Calculations on CsHgO3Te [No. 166] with r2SCAN yield a heat of formation of -1.18 eV atom⁻¹.
With r2SCAN+rVV10, we obtain for Br6CaCl6Cr3CsRb3 [No. 148] a heat of formation of -1.83 eV atom⁻¹.
With r2SCAN, we obtain for Sc2Ir [I4/mcm] a magnetic moment of 0.00 μB per atom.
Calculations on CrN5P2 [No. 2] with r2SCAN+rVV10 yield a cell volume per atom of 12.9 Å3/atom.
With r2SCAN, we obtain for dolomite-type B2MgO6Sn a ρ of 4.52 g/cm3, an E_hull (compound itself excluded from the hull) of -22 meV per atom and an E_coh per atom of 5.96 eV atom⁻¹.
With DD-RSH-CAM with spin-orbit coupling, we obtain for FNbO2 [No. 99] a theoretical excess of the smallest direct bandgap over the fundamental bandgap at the DD-RSH-CAM level of 0.29 eV.
With r2SCAN, we obtain for Al2Mn3Si [No. 12] a B0 of 113 GPa.
Calculations on AsCd2I [No. 122] with r2SCAN+rVV10 yield a heat of formation of -0.35 eV atom⁻¹.
Calculations on Al3O6Sb [No. 148] with r2SCAN+rVV10 yield a magnetic moment of 0.00 μB per atom.
With r2SCAN+U+rVV10, we obtain for Rb7Mn2I11 [Pc] (remark: the magnetic order is undecided) a highest magnetic moment on any atom of 4.66 μ_B, a spontaneous magnetization of 0.00 T and a min(E_non-FM) − EFM of 0.0 meV per magnetic atom.
Calculations on K18BiP5 [Cm] with r2SCAN+rVV10 yield a cell volume per atom of 35.8 Å3/atom.
Calculations on SnV7 [No. 229] with r2SCAN yield a magnetic moment of 0.00 μB per atom.